First-principles data

According to DFT (r2SCAN), a 2D form of Sn2ZnO3 (Pmn21) (2-layer slab) has a VBM depth below vacuum of 5.14 eV.
At the DFT (r2SCAN) level, the point defect Se(Te) in Y4As3Te (P63/mmc) (1 of 6 replaced) shows an electronic density of states near the Fermi level (within about 0.4 eV) of 0.247 states/eV per atom.
According to DFT (r2SCAN), Ti2W10Al3Cu (Fmm2) has a cell volume per atom of 15.3 A^3/atom.
At the WC level, YZrN2(110) (P4/mmm) (d_slab = 4.7 Å) shows an electronic density of states near the Fermi level (within about 0.2 eV) of 0.408 states/eV per atom.
At the mTASK level, the point defect V(P)⁰ (site 1 of 2) in RbK3Au2P2 (Pm) (cell size N_atoms = 32) shows a net spin magnetic moment per cell of 1 Bohr magnetons and a maximum local spin moment of 0.015 Bohr magnetons.
At the HSE12s level, NiZn2Al6(10-10) (P-62m) (d_slab = 17.9 Å) (remark: doubtful: it includes the strain energy of another functional's geometry) shows a surface energy γ of 0.83 J/m2.
At the DFT (r2SCAN) level, the point defect V(Ti)⁰ (site 2 of 2) in ZrTi3N2 (Amm2) (cell size N_atoms = 24) shows an avg. 1NN radial relaxation around the defect (+ outward, − inward) of 0.068 Å and a greatest distance moved by any host atom of 0.120 Å.
According to optB88-vdW, Ir3Zn2(10-11) (R-3m) (d_slab = 4.7 Å) (remark: doubtful: it includes the strain energy of another functional's geometry) has a surface energy γ of 2.23 J/m2.
According to hybrid DFT (HSE06), the point defect Bi(Cd) (site 3 of 4) in Cd4Zn2S3Te3 (P1) (1 of 8 replaced) has a substitution energy of 2.57 eV.
At the DFT (r2SCAN) level, the point defect B(C) in a sheet of LiCN4H2O (1 of 4 replaced) shows a theoretical largest energy gap near the Fermi level of 2.902 eV and a theoretical HOMO-LUMO gap of 0.862 eV.
According to MACE-MPA-0 (machine-learned potential), the (001) surface of MgLa2 (Cmcm) (11.4 Å film) (remark: doubtful: the cells may differ in a second way, such as a distortion that only some of them made, so their differences needn't come from the stated change) has a surface energy γ of 0.64 J/m2.
According to DFT-PBEsol, RbKGe2H6 (Pm) has a ΔEf of -0.15 eV per atom.
At the DFT (r2SCAN) level, WCoNi2Si5(11-20) (P3m1) (d_slab = 7.5 Å) shows a nearest-neighbor distance averaged over all atoms of 2.293 Å, a film thickness t from the outermost nuclear positions of 5.762 Å and a shortest interatomic distance of 2.246 Å.
According to DFT (r2SCAN), CsRb3OBr2 (Immm) has a theoretical bandgap energy of 0.62 eV.
According to HISS, ScAgF4(010) (P21/c) (d_slab = 10.3 Å) has a theoretical minimum direct band gap of 5.215 eV.
According to DFT-PBEsol, ScZrZn2 (Cmcm) has an elastic Debye temperature θD of 338.3 K.
At the SevenNet-l3i5 (machine-learned potential) level, the point defect F(C) (next to 6 Zr) in HfZr3Al2C2 (P3m1) (1 of 8 replaced) shows a substitution energy of -2.19 eV.
According to DFT (LDA), the point defect Co(Zn) in kesterite-type Cu2ZnSnS4 (1 of 4 replaced) (remark: doubtful) has a net spin magnetic moment per cell of 0.000 Bohr magnetons and a maximum local spin moment of 0.000 Bohr magnetons.
At the N12 level, CdZnS2(110) (Pmc21) (d_slab = 10.2 Å) shows a theoretical minimum direct band gap of 2.025 eV.
According to BEEF-vdW, Ca2Ti3O8(110) (C2/m) (d_slab = 15.7 Å) has an electron affinity of 3.49 eV.
At the hybrid DFT (HSE06) level, Fe2CoNi (Pmmm) shows a magnetic moment per atom of 2.13 μB per atom.
According to PET-OMat-S (machine-learned potential), Pd5Pt3Te12 (Pm) has a cell volume per atom of 24.8 A^3/atom.
According to DFT-PBEsol, La3PdAl3Si2 (P31m) has an electronic density of states near the Fermi level (within about 0.4 eV) of 0.487 states/eV per atom.
According to HISS, UPtGa (P-62m) has an electronic density of states near the Fermi level (within about 0.4 eV) of 0.375 states/eV per atom, a spin polarization near EF of 13.34 % and a maximum local spin moment of 1.984 Bohr magnetons.
At the rVV10 level, the point defect Bi(Te)⁰ (6-fold site) in Bi10Te3 (R-3m) (52-atom supercell, Bi-rich conditions) shows a ΔEf of 0.36 eV.
As measured, Ta2O5 (phase not stated) has a band gap of 4.2 eV (300 K). At the evGW@r2SCAN level, B-Ta2O5 (C2/c) shows a theoretical largest energy gap near the Fermi level of 5.243 eV and a theoretical HOMO-LUMO gap of 5.243 eV.
According to v2-sregTM, the (0001) surface of Mg2Ga (P63/mmc) (14.4 Å film) (remark: doubtful) has a WF of 3.85 eV.
According to DFT-PBEsol, Pt13Ni3 (Amm2) has an electronic density of states near the Fermi level (within about 0.4 eV) of 1.488 states/eV per atom, a spin polarization near EF of -22.07 % and a maximum local spin moment of 0.826 Bohr magnetons.
At the r2SCAN+D4 level, HgZnSTe (P-4m2) (remark: doubtful: it includes the strain energy of another functional's geometry) shows a ΔEf of -0.43 eV per atom.
At the DFT (r2SCAN) level, KTe(11-20) (P63/mmc) (d_slab = 11.1 Å) shows a surface energy γ of 0.26 J/m2.
According to SevenNet-l3i5 (machine-learned potential), CoCu2Al8 (C2/m) (remark: without LO-TO splitting) has a highest phonon wavenumber at q = 0 (without LO–TO splitting) of 402 cm-1.
At the hybrid DFT (HSE06) level, Y substituting for Sc in ScCuIn (P63/mmc) (1 in 12) shows a substitution energy of -0.07 eV.